DFT results

crystal & space group & theory & remark & E$_{mix}$ (ref. Ni$_5$O$_8$ and Ni$_5$S$_8$, both C2/m) [meV per atom] \\
\hline
Ni5S7O & Cm & DFT-HSE06 & doubtful: it includes the strain energy of another functional's geometry & 118.5 \\